Compound; Space group; Case; Theory; Remark; Result
Sr5Mg; P-62m; on the lattice of Ca5Mg; DFT-HSE06; doubtful: the average over energy may be far from the value at the Fermi level itself, and can even change the other way; density of states within about 0.2 eV of the Fermi level 0.756 states/eV per atom
InSn; P4/mmm, #123; [100] axis strained uniaxially by -1%; DFT-HSE06; -; "density of states within about 0.2 eV of the Fermi level 0.437 states/eV per atom; mean Fermi velocity 12.22 10⁵ m/s"